First-principles data

polar o-phase (Pca21) ZrO2 (101) film with 8 layers of metal ions and vacuum on both sides, polar axis along c, under +3% biaxial strain, clean surfaces by r²SCAN+rVV10 (remark: not checked against measurements; it may have no barrier to the lower form; only metastable) -> d_1,2 (cation layers numbered from the P+ surface) 1.265 angstrom, d_2,3 (cation layers numbered from the P+ surface) 2.078 angstrom, d_3,4 (cation layers numbered from the P+ surface) 1.626 angstrom, d_4,5 (cation layers numbered from the P+ surface) 1.856 angstrom, d_5,6 (cation layers numbered from the P+ surface) 1.713 angstrom, d_6,7 (cation layers numbered from the P+ surface) 1.801 angstrom
free-standing (001) slab of monoclinic (P21/c) Hf0.5Zr0.5O2 with 4 cation layers, Hf and Zr planes interleaved one by one, at the film's relaxed in-plane lattice constants, as-cut reference areas, both faces bare by r²SCAN+rVV10 (remark: not checked against measurements; the film left that phase as it relaxed, and what it became depends on the search) -> out-of-plane distance between metal-ion layers 1 and 2, numbered from each free surface and averaged over the two 2.426 angstrom, out-of-plane distance between metal-ion layers 2 and 3, numbered from each free surface and averaged over the two 2.878 angstrom
free-standing (-111) slab of monoclinic (P21/c) HfO2 with 5 cation layers, uncapped, biaxial strain: -3% by r²SCAN+rVV10 (remark: not checked against measurements) -> out-of-plane distance between metal-ion layers 1 and 2, numbered from each free surface and averaged over the two 3.231 angstrom, out-of-plane distance between metal-ion layers 2 and 3, numbered from each free surface and averaged over the two 3.233 angstrom